First-principles data

pyrite-type palladium dinitride (Pa-3) by r2SCAN+rVV10 (remark: doubtful: the k-points may have missed a band edge, or a crossing of bands) -> computed energy of the lowest unoccupied state relative to the highest occupied state 0.109 eV